{"formula": "Al6Se5S", "case": "two-dimensional (2D) nanosheet, biaxially strained in plane by +0.5%", "xc": "HSEsol", "electron affinity (EA) [eV]": 3.79}
{"formula": "GeO", "case": "two-dimensional (2D) nanosheet", "xc": "GGA-PBE", "electron affinity (EA) [eV]": 3.13}
{"formula": "BiI3", "case": "two-dimensional (2D) nanosheet", "xc": "r²SCAN", "electron affinity (EA) [eV]": 3.90}
{"formula": "CaHCl", "case": "two-dimensional (2D) nanosheet", "xc": "PBE0@PBE", "electron affinity (EA) [eV]": 1.40}
{"formula": "SnSb2Te4", "case": "two-dimensional (2D) nanosheet, biaxially strained in plane by +1.5%", "xc": "r²SCAN", "electron affinity (EA) [eV]": 4.43}
{"formula": "InSe", "case": "two-dimensional (2D) nanosheet", "xc": "HSE06@PBE", "electron affinity (EA) [eV]": 4.01}
{"formula": "HfSe2", "case": "sheet", "xc": "DFT-LDA", "electron affinity (EA) [eV]": 5.24}
{"formula": "HfSSe", "case": "two-dimensional (2D) nanosheet", "xc": "r²SCAN", "electron affinity (EA) [eV]": 4.99}
{"formula": "CrOCl", "case": "two-dimensional (2D) nanosheet", "xc": "r²SCAN", "electron affinity (EA) [eV]": 4.83}
{"formula": "Mg4I5Br3", "case": "two-dimensional (2D) nanosheet, biaxially strained in plane by +4.5%", "xc": "GGA-PBE", "electron affinity (EA) [eV]": 3.08}
{"formula": "GaSBr", "case": "two-dimensional (2D) nanosheet", "xc": "GGA-PBE", "electron affinity (EA) [eV]": 4.72}
{"formula": "BiAsSe2Te", "case": "two-dimensional (2D) nanosheet", "xc": "HSE06@PBE", "remark": "doubtful", "electron affinity (EA) [eV]": 4.72}